Q: What does rev-vdW-DF2 give for the surface reaction of adsorbed ZrCl4 with adsorbed H, giving adsorbed ZrCl3 and HCl, on the Al-terminated (110) face of D0₂₃-type ZrAl3?
A: The length of the breaking Zr-Cl bond in the transition state is 5.00 Å, the Cl–H distance in the transition state, forming bond is 1.46 Å, the ν‡ (magnitude of the imaginary frequency, fixed slab) is 396 cm-1, the net Bader charge of the adsorbate at the transition state is -1.26 e and the E_ZPE(TS) − E_ZPE(IS) is -0.09 eV.